* intermetallic RuIr$_{2}$Zn$_{9}$ in No. 166, (0001) slab: DFT-r2SCAN surface formation energy 1.0 J m⁻²
* In2(CN2)3 in R-3c, (11-20) surface: DFT-r2SCAN surface formation energy 0.6 J m⁻²
* Fe$_{3}$Pt$_{5}$Si (iron platinum silicide) in No. 123, (115) slab: DFT-r2SCAN surface formation energy 1.8 J m⁻²
* BaHfN$_{2}$ (barium hafnium nitride) in No. 129, (001) slab: DFT-PBEsol surface formation energy 0.6 J m⁻²
* intermetallic MgCoGa$_{2}$ in No. 139, (110) slab: DFT-r2SCAN surface formation energy 0.5 J m⁻²
* Ge$_{5}$NbOF$_{15}$ in No. 1, (11$\bar{1}$) slab: r2SCAN+rVV10 (remark: perhaps lowered by a distortion) surface formation energy 0.3 J m⁻²
* OsAlSb (osmium aluminum antimonide) in No. 64, (100) slab: r2SCAN+rVV10 surface formation energy 1.1 J m⁻²
* Hg$_{2}$CdZnS$_{4}$ (mercury cadmium zinc sulfide) in No. 121, (102) slab: DFT-r2SCAN surface formation energy 0.4 J m⁻²